Calculated properties

monoclinic ReKO₄ (space group C2/c), Sr_K, 1 out of 4 by TASK => total magnetization of the cell 1 μ_B, maximum local spin moment 0.313 μ_B
cubic Sn₄Cu₃CaO₁₂ (space group Im3̄), Se_O, 1 out of 24 by r²SCAN+D3(BJ) => total magnetization of the cell 6 μ_B, maximum local spin moment 0.681 μ_B
Ga2PAs (space group P-4m2), neutral Ga vacancy (next to 4 P), 32-atom cell by PBEsol (remark: doubtful) => total magnetization of the cell 0.001 μ_B, maximum local spin moment 0.000 μ_B
cubic MoMgBa₂O₆ (space group Fm3̄m), Au_Mg, 1 out of 4 by r2SCAN (remark: doubtful) => total magnetization of the cell 0.999 μ_B, maximum local spin moment 0.524 μ_B
Mg3ZnO4 (space group Cm), Li substituting for Mg (site 1 of 3), 1 in 12 by PBEsol => total magnetization of the cell 0.963 μ_B, maximum local spin moment 0.143 μ_B
tetragonal BiYO₂F₂ (space group P4̄m2), neutral Vac_Bi, 24-atom supercell by r2SCAN => total magnetization of the cell 1 μ_B, maximum local spin moment 0.091 μ_B
trigonal Zn₃S₂Se (space group P31m), Sb_Zn (next to 4 S), dopant: Sb, 16.7% by PBEsol (remark: doubtful: the cells may be in different spin or electronic states, so their differences needn't come from the stated change) => total magnetization of the cell 0.360 μ_B, maximum local spin moment 0.132 μ_B
triclinic HfSSe (space group P1), Sb_Se (site 1 of 5), 1 out of 10 by rVV10 (remark: doubtful) => total magnetization of the cell 0.222 μ_B, maximum local spin moment 0.059 μ_B
AlHfNbO6 (space group P42nm), N substituting for O (site 1 of 3), 8.33% N by r2SCAN => total magnetization of the cell 1 μ_B, maximum local spin moment 0.692 μ_B
delafossite AgAlO2 (space group R-3m), Cr substituting for Ag, 14.3% Cr by AM05 => total magnetization of the cell 5 μ_B, maximum local spin moment 4.083 μ_B
SrNi4O8 (space group R-3m), Rh substituting for Ni (site 1 of 2), 1 in 8 by HSE06 => total magnetization of the cell 2.998 μ_B, maximum local spin moment 1.727 μ_B
alpha-MoNiO₄ (space group C2/m), Mn_Ni (site 1 of 2), 1 out of 4 by MVS => total magnetization of the cell 11 μ_B, maximum local spin moment 4.368 μ_B
monoclinic Ga₂In₂BAs₅ (space group Cm), neutral Inᵢ, 50-atom supercell by r2SCAN (remark: doubtful: the moment doesn't fit the electron count, so bands are partly filled on this k-mesh) => total magnetization of the cell 0.834 μ_B, maximum local spin moment 0.054 μ_B
rhombohedral HgSrO₂ (space group R3̄m), Ag_Hg, 1 out of 7 by WC => total magnetization of the cell 1 μ_B, maximum local spin moment 0.303 μ_B
alpha-MoO3 (space group Pnma), Li substituting for Mo, 25% Li by optB86b-vdW (remark: doubtful: the moment doesn't fit the electron count, so bands are partly filled on this k-mesh) => total magnetization of the cell 1.921 μ_B, maximum local spin moment 0.786 μ_B
monoclinic SrGeBr₄ (space group C2), Ga_Ge, 1 out of 6 by OFR2 => total magnetization of the cell 0.999 μ_B, maximum local spin moment 0.363 μ_B
orthorhombic CaGe₂O₅ (space group Pbam), Ga_Ge (5-fold site), 1 out of 8 by PBEsol => total magnetization of the cell 1 μ_B, maximum local spin moment 0.170 μ_B
tetragonal AgBaTeF (space group P4/nmm), Mn_Ag, 1 out of 8 by PBEsol => total magnetization of the cell 4.068 μ_B, maximum local spin moment 3.756 μ_B
monoclinic ordered In₀.₂Ga₀.₈N (space group Cm), Mn_Ga (site 3 of 4), 1 out of 12 by BEEF-vdW => total magnetization of the cell 4 μ_B, maximum local spin moment 3.490 μ_B
triclinic Sn₃ZrS₇Se (space group P1), neutral Vac_S (site 6 of 7), 24-atom supercell by SCAN+rVV10 (remark: doubtful) => total magnetization of the cell 0.125 μ_B, maximum local spin moment 0.022 μ_B
MnFe2Al (space group I4/mmm), Sn substituting for Al, 1 in 8 by r2SCAN (remark: doubtful: the moment doesn't fit the electron count, so bands are partly filled on this k-mesh) => total magnetization of the cell 23.28 μ_B, maximum local spin moment 3.417 μ_B
scheelite ZrGeO₄, B_Ge, 1 out of 8 by TASK => total magnetization of the cell 1.002 μ_B, maximum local spin moment 0.201 μ_B
Rb2KMnF6 (space group I4/m), neutral F vacancy (4-fold site), 30-atom cell by r²SCAN+rVV10 => total magnetization of the cell 13 μ_B, maximum local spin moment 4.246 μ_B
tetragonal MnCuTlSe₂ (space group I4̄m2), In_Mn, 1 out of 5 by GAM (remark: not the ground state) => total magnetization of the cell 19.07 μ_B, maximum local spin moment 4.242 μ_B
Sr2AuSb (space group Fm-3m), neutral Au vacancy, 32-atom cell by r²SCAN+D4 (remark: doubtful) => total magnetization of the cell 0.926 μ_B
triclinic RhRb₃F₆ (space group P1̄), neutral Vac_Rb (6-fold site), 30-atom supercell by PBEsol => total magnetization of the cell 1 μ_B, maximum local spin moment 0.236 μ_B
ilmenite TiNiO₃, Pb_Ti, 1 out of 8 by PBEsol (remark: not the ground state) => total magnetization of the cell 16 μ_B, maximum local spin moment 1.505 μ_B
monoclinic SiO₂ (space group C2), vanadium atom occupying a silicon lattice site (site 4 of 4), dopant: V, 5% by r2SCAN => total magnetization of the cell 1 μ_B, maximum local spin moment 0.787 μ_B
orthorhombic CoAsO₄ (space group Pnc2), Sn_As, 1 out of 4 by r²SCAN+rVV10 => total magnetization of the cell 1 μ_B, maximum local spin moment 0.561 μ_B
tetragonal GaPd₁₄Cr (space group P4/mmm), neutral Vac_Pd (site 2 of 5), 32-atom supercell by PBEsol (remark: doubtful) => total magnetization of the cell 5.763 μ_B
rhombohedral FeLa₂LiO₆ (space group R3̄), Ba_La, 1 out of 8 by r2SCAN (remark: not the ground state) => total magnetization of the cell 13 μ_B, maximum local spin moment 2.430 μ_B
stannite-type SnZnCu₂Se₄, Rh_Cu, dopant: Rh, 25% by r2SCAN => total magnetization of the cell 2.083 μ_B, maximum local spin moment 1.266 μ_B